a shorted capacitor of wurtzite Al0.67Sc0.33N (0001) on Mo(110) and under Ti-ended TiN(111), 8 cation planes thick, ordered alloy with zigzag chains of the rarer cation, bcc Mo and rock-salt TiN strained to fit the film, abrupt single-domain model, polarized away from the top interface, planes counted from the interface that the polarization points away from | r2SCAN+rVV10 (remark: not checked against measurements; the top electrode is strained by up to 5.6%) | local cation–anion polar displacement normal to the interface at cation plane 1 0.62 Å | local cation–anion polar displacement normal to the interface at cation plane 2 0.52 Å | local cation–anion polar displacement normal to the interface at cation plane 3 0.53 Å | local cation–anion polar displacement normal to the interface at cation plane 4 0.53 Å | local cation–anion polar displacement normal to the interface at cation plane 5 0.53 Å | local cation–anion polar displacement normal to the interface at cation plane 6 0.53 Å